{"compound": "the reaction Rh(cod)(Cp)* → Rh(cyclo[CH2CH2CHCHCH2CHCHCH])(Cp)* + H* on Rh(211) precovered with 7.9 NH per nm²", "system": "1.78 nm² cell, cod: 1,5-cyclooctadiene", "method": "RPBE//rev-vdW-DF2", "remark": "the reactant is unbound in this method, so this means little", "ETS − EIS, with the adsorbed reactant as initial state [eV]": 1.59}